Simulation summary

| Formula | Symmetry | System | Functional | Remark | Result |
|---|---|---|---|---|---|
| TiCu7Au2 | C2/m | - | LDA | doubtful: it includes the strain energy of another functional's geometry | excess enthalpy over a mechanical mixture of C2/m TiAu9 and C2/m TiCu9 -1.369 meV per atom |
| NiAu3 | C2/m | Pd substituting for Ni, 1 in 8 | PBEsol | - | density of states within about 0.4 eV of the Fermi energy 0.728 states/eV per atom |